Computed values

Q: What does LDA give for InGa5S8 [P2/m] (remark: doubtful: it includes the strain energy of another functional's geometry)?
A: The ΔE$_{f}$ is -0.70 eV/atom.

Q: What does GGA-PBEsol give for the (100) surface of Sn4GeTe5 [I4] (4.9 Å film)?
A: The ionization energy is 4.28 eV.

Task: estimate the r2SCAN+rVV10 result for Nb2CoSi2 [C2/m].
Answer: atomic volume 14.0 Å3/atom

Task: estimate the SOGGA11 result for Ag4 In19 Pb1 [Cm, #8].
Answer: DOS near E$_{F}$ (about ±0.4 eV) 0.426 states/eV per atom

Q: What does HISS+SOC give for the (110) facet of wurtzite-derived Mg$_{2}$SbN$_{3}$ [Cmc2$_{1}$, #36] (10.2 Å thick)?
A: The calculated energy band gap is 2.99 eV.

Task: estimate the r²SCAN result for ordered Cs$_{0.5}$Rb$_{0.5}$TlI$_{2}$ [P2/m, #10].
Answer: calculated width of the largest electronic gap close to E$_{F}$ 3.378 eV and calculated occupied-unoccupied gap 3.378 eV

Task: estimate the r2SCAN+SOC result for the (0001) facet of Ba3 C3 N3 Rh1 [P6$_{3}$/m, #176] (5.7 Å thick) (remark: doubtful: it includes the strain energy of another functional's geometry).
Answer: surface formation energy 0.55 J/m^2

Task: estimate the vdW-DF2 result for a neutral Lu vacancy in LuCu2O4 [I41/a] (28-atom cell, from the pure elements) (remark: doubtful: it includes the strain energy of another functional's geometry).
Answer: E$_{form}$ 10.90 eV

Q: What does HSE give for B2 O6 Pb1 Sr1 [R-3, #148]?
A: The calculated occupied-unoccupied gap is 3.588 eV.

Task: estimate the GGA-PBEsol result for a Br atom occupying a S lattice site in ordered NaAlS$_{0.5}$Se$_{1.5}$ [C2, #5] (1 out of 6) (remark: doubtful).
Answer: substitution energy E$_{sub}$ 1.79 eV

Task: estimate the GGA-PBEsol result for the (010) facet of Ag1 Au1 Ni2 Sn4 [C2/m, #12] (10.2 Å thick).
Answer: workfunction 4.55 eV

Task: estimate the r2SCAN+SOC result for Al5 W1 [P6$_{3}$22, #182].
Answer: DOS near E$_{F}$ (about ±0.4 eV) 0.191 states/eV per atom